Computed values

With optB88-vdW, we obtain for Sr2Sn (Pnma) an energy of formation of -0.71 eV per atom.
With DFT (r2SCAN), we obtain for MgBeBN (P6_3/mmc) a phonon-limited resistivity at 300 K along the best direction in r2SCAN, with any correction for spin-orbit coupling of 34.20 μΩ cm.
Calculations on the (111) surface plane of ZnGaAl2 (P4/mmm) with r²SCAN+rVV10 yield a work function of 4.09 eV.
With DFT (r2SCAN), we obtain for the (210) surface plane of V3W (Fm-3m) a surface energy of 2.98 J/m².
Calculations on CaSn3 (Pm-3m) with DFT (LDA) yield a density of 6.62 g/cm³, an energy above competing phases of -50 meV/atom and a states at Fermi level of 0.24 per eV per atom. In experiments on CaSn3 (Pm-3m), the density is 6.01 g/cm³ (273 K).
With r²SCAN with the gap of HSE06, with independent particles, we obtain for Pb2HfTiO6 (P21/c) a film's extinction coefficient k at 532 nm of 0.00 and a film's refractive index n at 532 nm of 2.53.
With DFT (r2SCAN), we obtain for Ba6Cu3Sn3SbTe16 (R3c) (temperature: 300) a lattice thermal conductivity along c at 300 K by the Boltzmann equation in r2SCAN of 0.49 W/(m K).
With hybrid DFT (HSE06), we obtain for Ba2CdAs2 (Pm) a calculated band gap of 0.71 eV.
With B3LYP, we obtain for Pb2SiO4 (P2_1/c) a calculated band gap of 4.43 eV.
With r²SCAN+U, we obtain for NiCoO3 (P-1) a density of 6.02 g/cm³.
With OFR2, we obtain for MoZnGa2 (I4/mmm) an energy of formation of -0.14 eV per atom.
Calculations on Mg2RhSb (Fm-3m) with DFT (r2SCAN) yield a net moment of 0.00 μB per atom.